Computed values

## C₂₈H₂₄N₂O₄S₄ (space group P1̄), at 2 GPa
r2SCAN+D3(BJ) results
cell parameter a: 4.525 Å
b-axis lattice constant: 10.65 Å
c: 12.25 Å
ρ_calc: 1.713 g/cm³
average distance from each atom to its closest neighbor: 1.201 Å
minimum first-shell distance around C: 1.078 Å

## C24H20Si (space group P-421c), +1% biaxial strain in the (110) plane, other dimensions held
r2SCAN+D3(BJ)-ATM results
conduction-band effective mass: 1.97 m0

## FePtPd₂ (space group P3m1)
SevenNet-l3i5 (machine-learned potential) results
volume: 14.6 Å³ per atom

## PbSrPBr (space group R3m), +1% uniaxial strain along [1-100]
DFT (r2SCAN) results
direction-averaged hole mass m_h (harmonic mean): 0.836 m0